Pd₂CuP in #62
functional: DFT-r2SCAN
V/N: 14 A^3/atom

Sc₃Co₂In₃ in #71
functional: DFT-r2SCAN
minimum scandium–cobalt bond distance d_min: 2.65 Å
minimum cobalt–indium bond distance d_min: 2.66 Å
minimum scandium–indium bond distance d_min: 3.10 Å

Ti3Fe4Ga in P4/mmm
functional: DFT-r2SCAN
magnetic polarization J: 0.45 T
spin polarization ratio at the Fermi level: -3 %

Y2Pd3Al5 in Cmc21
functional: DFT-r2SCAN
minimum palladium–aluminum bond distance d_min: 2.53 Å
minimum yttrium–palladium bond distance d_min: 2.82 Å
minimum yttrium–aluminum bond distance d_min: 3.03 Å

Y₅Pd₄Cu in #123
functional: DFT-r2SCAN
electronic density of states at the Fermi level N(EF): 0.61 per eV per atom

Rb₂LiNd(BO₃)₂ in #57
functional: DFT-r2SCAN
O 2p electron count per atom (filled states): 5.0
normalized first moment of the occupied O 2p projected density of states about the VBM: -2.07 eV

LaGaBr₄ in #12
functional: r2SCAN+rVV10
V/N: 35 A^3/atom

Mg7Cu in P-6m2
functional: DFT-r2SCAN
electronic density of states at the Fermi level N(EF): 0.32 per eV per atom